First-principles data

Within r²SCAN+rVV10, TiTaO3F3 in Pnma is found to have an E_form of -3.44 eV/atom.

Within r2SCAN, Li4Mg24Zn8Hf3O40 in P1 is found to have a bulk modulus of 158 GPa.